DFT results

Formula & Space group & Case & Method & Remark & Result \\
\hline
HfTaNbC₂ & Imm2 & - & r²SCAN & - & cell parameter a 3.218 Å; cell length b 4.351 Å; lattice parameter c 9.844 Å; volumetric mass density 11.48 g/cm3; ⟨dNN⟩ 2.200 Å; shortest Ta–neighbor distance in the first coordination shell 2.174 Å \\
In3Al2P3Sb2 & R3m & +1.5% shear strain between [11-20] and [0001] & SevenNet-0 (machine-learned potential) & without LO-TO splitting & highest-frequency Γ mode without LO–TO splitting 399 1/cm \\
HfMo4 & R-3m & - & HISS & - & average volume per atom 16 Å³/atom \\
TiRh2Ge & I4/mmm & - & HSE06 & - & DOS near EF (about ±0.4 eV) 0.191 states/eV per atom; ω_max(Γ) of the simulation cell 324.0 1/cm \\
Cd₂Mg₃STe₄ & R3m & - & AM05 & - & electron band mass 0.19 m_0 \\
HfAuCuIn & F4̄3m & - & HSE06 & doubtful: it includes the strain energy of another functional's geometry & E_form -0.3 eV/atom \\
KNaTl2Cl4 & P2/m & - & MACE-MPA-0 (machine-learned potential) & - & E_form -1.5 eV/atom \\
La2InFeO6 & R-3 & - & SCAN & not the ground state & magnetic moment 0.5 μB per atom \\
ordered PdSi₀.₇₅Ge₀.₂₅ & Pm & - & r²SCAN & - & lowest optical-branch frequency at the BZ center (negative for an imaginary mode) 87.75 1/cm \\
PbNbO3 & Pm-3m & - & GGA-PBEsol & - & lowest optical-branch frequency at the BZ center (negative for an imaginary mode) 31.82 1/cm \\
LaSc₂AlN₄ & Pmmm & - & r²SCAN & - & E_form -1.6 eV/atom \\
Sn2PtSSe5 & P3m1 & at 4 GPa & r²SCAN+rVV10 & - & average volume per atom 22 Å³/atom \\